First-principles data

ReIr5 (space group Cmmm); GGA-PBEsol (remark: without LO-TO splitting); highest-frequency Γ mode without LO–TO splitting: 207 1/cm
Al4NPAs2 (space group P-4m2); r2SCAN meta-GGA; cell volume per atom: 18.4 Å³/atom
tetragonal HgAt₂ (space group No. 137); RS-DDH; calculated band-gap energy: 1.33 eV
BiSeO (space group I4/mmm), at 4 GPa; GGA-PBEsol (remark: without LO-TO splitting); highest-frequency Γ mode without LO–TO splitting: 407 1/cm
Mg2Pb2SnS5 (space group R3m), +1.2% uniaxial strain along [0001]; vdW-DF-C09; strain energy: 0.740 meV per atom; axial stress under uniaxial loading (tensile positive): 0.863 GPa
rhombohedral Al₆InN₇ (space group No. 160); r2SCAN meta-GGA (remark: without LO-TO splitting); highest-frequency Γ mode without LO–TO splitting: 885 1/cm
cubic VAlO₄ (space group No. 216); B1WC; calculated band-gap energy: 4.93 eV
Heusler SnPd₂Ti; OFR2; near-Fermi-level density of states (DOS, window half-width ≈ 0.2 eV): 0.604 states/eV per atom; mean magnitude of the group velocity on the Fermi surface: 3.601 10⁵ m/s
trigonal TaScMg (space group No. 156); r2SCAN meta-GGA; cell volume per atom: 21.0 Å³/atom
Ca2AuAg (space group P4/mmm); MACE-MPA-0 (machine-learned potential); G_Hill: 19.47 GPa; Young's modulus E in the Hill approximation: 49.82 GPa; elastic tensor component C11: 63.93 GPa; elastic tensor component C12: 22.32 GPa; elastic tensor component C13: 26.24 GPa; elastic tensor component C33: 60.91 GPa
cubic ZnIrHfMg (space group No. 216); HSE06 hybrid DFT (remark: doubtful: it includes the strain energy of another functional's geometry); formation energy: -0.54 eV per atom
tetragonal InCuMg₂S₄ (space group No. 121); DFT-LDA; cell volume per atom: 21.0 Å³/atom